Computed values

DFT-HSE06 run on TaGa [P21/m] finished: theoretical VBM–CBM gap = 0.00 eV
r2SCAN+SOC run on Ni₂Ga₂Sn [P3̄m1] finished: average volume per atom = 15.2 A^3/atom
PET-OMat-S+D3(BJ) (machine-learned potential) run on Sr₂CdI₆ [P3̄1m] finished: average volume per atom = 41.9 A^3/atom
DFT-HSE06 run on SrCuBiTe₃ [P2₁/m], constrained to the BaCuBiTe₃ lattice finished: theoretical smallest valence-to-conduction band gap at the same k-point = 1.260 eV